CoTi$_{2}$Cu$_{2}$ (P-3m1) by EAM (force field) => elastic constant C44 36.49 GPa, Poisson's ratio (Hill average) 0.359, longitudinal speed of sound in a polycrystal 4.885 km/s, transverse speed of sound in a polycrystal 2.290 km/s, elastic Debye temperature 315.6 K